DFT results

clean distorted cubic-phase TaN(100), reaction MoO2Cl2 → MoO2Cl* + Cl* at a full inhibitor layer of pyridine (bound by pyridine → C5H4N* + ½ H2; 5.2 per nm²), 1.54 nm² cell, gas at 10 Pa by transition-state theory on optB88-vdW//r2SCAN+rVV10 (remark: not checked against measurements; the adsorbed precursor is ionized, so this holds only at about one per cell; the ideal slab's distortion is peculiar to this cell; the reference layer relaxed to a lower form; with estimated vibrations) -> lg(k/s⁻¹) for the reaction starting from the adsorbed state, 400 °C -11.5
Rh(111) (clean surface), reaction MoO2Cl2 → MoOCl2* + O*, 0.99 nm² cell, gas at 10 Pa by transition-state theory on rev-vdW-DF2//r2SCAN+rVV10 (remark: this method missed its lab check on sticking probabilities; its electronic state is in doubt; r2SCAN+rVV10's magnetism here may be an artefact; the product can fall back, so it assumes a further step that takes 1 s; with estimated vibrations) -> log10(net TOF / s⁻¹) at 150 °C, without competing reactions -4.1, log10(net TOF / s⁻¹) at 250 °C, without competing reactions -3.4, log10(net TOF / s⁻¹) at 350 °C, without competing reactions -2.9, log10(net TOF / s⁻¹) at 450 °C, without competing reactions -3.6
W(110) (clean surface), isopropoxodimethylaluminium adsorbed on a full inhibitor layer of aniline (bound by aniline → C6H6N* + ½ H2; 2.7 per nm²), less one molecule per cell,, 1.48 nm² cell by transition-state theory on rev-vdW-DF2//r2SCAN+rVV10 (remark: not checked against measurements; with estimated vibrations) -> k_B T² d ln k_des/dT for molecular desorption at 250 °C 1.79 eV, log10 of the rate coefficient for molecular desorption in s⁻¹ at 150 °C -1.4, log10 of the rate coefficient for molecular desorption in s⁻¹ at 250 °C 2.7, log10 of the rate coefficient for molecular desorption in s⁻¹ at 350 °C 5.4
amorphous MoO3 with 4.1 OH per nm² (a model of molybdenum's native oxide), carrying the product of O-H* + Ru(EtCp)2 → O-Ru(EtCp)* + EtCpH, reaction Ru(EtCp)* + H2 → RuH* + EtCpH, 1.46 nm² cell by rev-vdW-DF2//r2SCAN+rVV10 (remark: not checked against measurements; from a constrained structure, not a true saddle; one patch of a glass that a learned potential made) -> apparent activation energy relative to the separated reactants -0.07 eV
a-HfO2 slab with 6.7 surface OH per nm², reaction HfCl4 → HfCl3* + Cl* at a full inhibitor layer of benzoic acid (bound by PhCOOH + OH* → C7H5O2* + H2O; 5.0 per nm²), 1.19 nm² cell by ωB97M-V//r2SCAN+rVV10 (remark: not checked against measurements; one patch of a glass that a learned potential made) -> reaction energy from the separated reactants to the adsorbed products 1.42 eV
pristine C54-TiSi2(001), tricarbonyl(trimethylenemethane)ruthenium adsorbed on a full inhibitor layer of bis(dimethylamino)dimethylsilane (bound by SiMe2(NMe2)2 → SiC4H12N* + C2H6N*; 1.3 per nm²), 1.57 nm² cell by transition-state theory on rev-vdW-DF2//r2SCAN+rVV10 (remark: not checked against measurements; the adsorbed molecule has taken so much charge that it has all but reacted; the slab has a lower form; with estimated vibrations) -> k_B T² d ln k_des/dT for molecular desorption at 250 °C 1.35 eV, log10 of the rate coefficient for molecular desorption in s⁻¹ at 150 °C 3.1, log10 of the rate coefficient for molecular desorption in s⁻¹ at 250 °C 6.2, log10 of the rate coefficient for molecular desorption in s⁻¹ at 350 °C 8.3
bare TiN(100), reaction Co(CO)3(NO) → O* + C3CoNO3*, 1.16 nm² cell, gas at 10 Pa by transition-state theory on r2SCAN+rVV10 (remark: this method missed its lab check on sticking probabilities; its electronic state is in doubt; other bonds change too; the adsorbed molecule has a nearly broken bond) -> Arrhenius activation energy referenced to the adsorbed state at 250 °C 0.70 eV, log₁₀ of the Arrhenius prefactor for the surface reaction starting from the adsorbed state, in s⁻¹, at 250 °C 14.0, lg(k/s⁻¹) for the reaction starting from the adsorbed state, 250 °C 7.3
GaN(0001) with 0.75 ML OH + 0.25 ML H2O on the surface Ga atoms, reaction O-H* + HfCl4 → O-HfCl3* + HCl, 1.05 nm² cell by ωB97M-V//r2SCAN+rVV10 (remark: not checked against measurements; other bonds change too; the polar slab has an unscreened field; the slab has a lower form) -> reaction energy from the separated reactants to the adsorbed products -2.13 eV, energy of the separated products relative to the separated reactants -1.86 eV, energy required to desorb the gaseous product 0.26 eV
hydroxylated monoclinic ZrO2(-111), with 4.5 bridging OH per nm², carrying the product of O-H* + Ru(dmpd)2 → O-Ru(dmpd)* + Hdmpd, reaction Ru(dmpd)* + H2 → RuH(dmpd)* + H* (with that H on an atom that held the fragment), 1.33 nm² cell by r2SCAN+rVV10 (remark: the precursor's own reaction is doubtful) -> newly formed H-O bond length in the product 0.97 angstrom, newly formed Ru-H bond length in the product 1.66 angstrom
Co native oxide surface model: wurtzite CoO(0001), 5.7 OH/nm², all bridging, bis(dimethylamino)dimethylsilane adsorbed, 1.40 nm² cell, gas at 10 Pa by transition-state theory on optB88-vdW//r2SCAN+rVV10 (remark: not checked against measurements; includes a rearrangement of the surface; this method nearly closes the oxide's gap) -> log10 θ_eq of the intact molecule at 250 °C, neglecting reactions -9.4
bare Ru(0001), reaction HfCp(NMe2)3 → Hf(C5H5)(NMe2)2* + NMe2* (HfCp(NMe2)3 = (cyclopentadienyl)tris(dimethylamido)hafnium) at a full inhibitor layer of (dimethylamino)dimethyl(octyl)silane (bound by SiMe2(nOct)(NMe2) → SiC12H28N* + ½ H2; 1.9 per nm²), less one molecule per cell,, 1.57 nm² cell by rev-vdW-DF2//r2SCAN+rVV10 (remark: not checked against measurements; the inhibitors move aside, over an unknown barrier; the reference layer relaxed to a lower form) -> apparent activation energy relative to the separated reactants 0.74 eV, surface reaction barrier starting from the adsorbed state 1.86 eV, change in transition-state energy on inhibition, inhibited minus uninhibited, most favourable site on each surface 2.51 eV, reaction energy from the separated reactants to the adsorbed products 0.17 eV
amorphous Al2O3 with 7.2 OH per nm², carrying the product of O-H* + MoCp2H2 → O-MoH2(C5H5)* + CpH, reaction MoH2(C5H5)* + H2 → MoH3(C5H5)* + H* (with that H on an atom that held the fragment), 1.11 nm² cell, gas at 10 Pa by transition-state theory on optB88-vdW//r2SCAN+rVV10 (remark: not checked against measurements; one patch of a glass that a learned potential made; the slab has a lower form) -> Arrhenius activation energy referenced to the adsorbed state at 250 °C 1.20 eV, lg(k/s⁻¹) for the reaction starting from the adsorbed state, 250 °C -1.3, log10(k_rev/s⁻¹) at 250 °C 9.2, log10 of forward reaction events per site per second at 250 °C, disregarding the reverse reaction -8.5